## a-InGaZnO4 obtained at a quenching rate of 3 K ps⁻¹, O atom (bonded to 2 In and 1 Ga; 2.80 Å from the defect) at an O vacancy (charge +2; the missing O was bonded to 1 In, 1 Ga and 1 Zn; nearest metals Zn at 2.2 Å, Ga at 2.5 Å, In at 2.7 Å, Ga at 3.2 Å and In at 3.4 Å)
r2SCAN meta-GGA results
remark: such values missed their lab check; a learned potential made the glass
¹⁷O QCC (C_Q): 4.13 MHz
quadrupole asymmetry parameter η: 0.68